First-principles data

r2SCAN on HSE06 geometries gives interstitial nitrogen next to a tantalum dopant on a hafnium site in monoclinic hafnium oxide (P21/c, No. 14) (q = +1, S = 1/2, approximately C1 symmetry) (remark: this charge is never the stable one) a total spin population on the Hf atoms of 0.02 electrons, a total spin population on the N atoms of 0.53 electrons, a total spin population on the O atoms of 0.48 electrons and a total spin population on the Ta atoms of -0.02 electrons.